{"compound": "monoclinic IGZO", "space_group": "P2/m", "system": "aluminum atom occupying a gallium lattice site paired with the gallium vacancy, no cation disorder, net spin moment 0 μB in charge state -1 and 1 μB in charge state -2, charge state -1 being a metastable configuration", "method": "HISS", "remark": "one charge is never the lowest (negative U); a lower electronic state was found; from an extrapolated curve; such values missed their lab check", "relaxation energy (charge -2, from the geometry of charge -1) [eV]": 5.21}
{"compound": "F-terminated wurtzite ZnO(10-10) with 11.9 F/nm²", "system": "ligand transfer F* + AlCl(CH3)2 → CH3* + AlFCl(CH3), which hands CH3 to a top Zn atom (originally bonded to 4 F and 1 O), 1.34 nm² surface cell", "method": "r²SCAN+rVV10", "remark": "this method missed its lab check on barriers; a higher saddle may lie on the way; a lower path may exist; a more strongly bound state lies off this path; the surface is metastable, as it has a lower form", "overall barrier (largest rise from any state to a later one, desorption included) [eV]": 2.01}
{"compound": "SiHCl3 adsorbed on silicon-terminated CoSi2(111) with a precoverage of 3.4 ethylcyclopentadienyl per nm²", "system": "surface cell area 1.49 nm²", "method": "optB88-vdW//rev-vdW-DF2", "remark": "the same calculation in rev-vdW-DF2 missed its lab check on clean surfaces; the layer has a lower arrangement that the search missed; the clean surface's cell may differ in width", "change in adsorption energy from the clean surface (positive if weaker) [eV]": -0.08}
{"compound": "reaction Hf(cyclo[CCHCHCHCH])(CH3)2(Cp)* → Hf(CH3)2(Cp)* + cyclo[CCHCHCHCH]* on Si-terminated HfSi(210) (axes b < c < a)", "method": "optB88-vdW//rev-vdW-DF2", "remark": "this method puts whole depositions too far uphill; an adsorbate's ring lies on the surface, and has nearly left its metal", "reaction energy (each species adsorbed separately) [eV]": -0.67}